DFT results

When Y$_{3}$Pd$_{2}$Mg in P4/mmm is calculated with r2SCAN meta-GGA, the calculated density is 5.966 g/cm^3, the mean NN distance is 3.067 angstrom, the a-axis lattice constant is 3.592 angstrom, the c-axis lattice parameter is 10.87 angstrom and the avg. NN distance at the Mg site (14 neighbors) is 3.435 angstrom.

When Sn$_{4}$Zn$_{2}$S$_{3}$Se$_{3}$ in C2/m (at 3 gigapascals) is calculated with r2SCAN meta-GGA, the electronic DOS in a window of about ±0.4 eV centered on the Fermi energy is 0.114 states/eV per atom.